First-principles data

When one adsorbed Ge atom on an Rh(111) substrate is calculated with DFT-PBEsol, the distance to the nearest Rh atom (at its lowest site) is 2.41 Å, the height above the clean surface's outermost atom (at its lowest site) is 1.83 Å, the Bader charge (at its lowest site) is 0.42 e, the magnitude of its Hirshfeld spin moment (at its lowest site) is 0.00 μB and the energy in the hcp hollow less that in the fcc hollow is -0.050 eV.